Within r2SCAN, a Rb2MnI6(111) slab (Fm-3m) (d_slab = 6.4 Å) is found to have a maximum site-projected spin moment of 3.651 μB. O-site Br in AgNCO (P21/m) (substituted fraction x = 1/8) was studied in r2SCAN+D3(BJ), where its calculated maximum gap around the Fermi energy equals 2.128 eV and its calculated energy gap between occupied and unoccupied states equals 0.091 eV. Within HSE06, neutral antisite Ru on the Pt sublattice (site 2 of 5) in RuPt14Pd (P4/mmm) (32-site supercell) is found to have a density of states N(E) averaged over approximately E_F ± 0.4 eV of 1.107 states/eV per atom. In-site Tl in MgIn2Ga2 (P4/mbm) (substituted fraction x = 1/12) was studied in r2SCAN+D3(BJ)-ATM+SOC, where its substitutional energy equals 0.3 eV.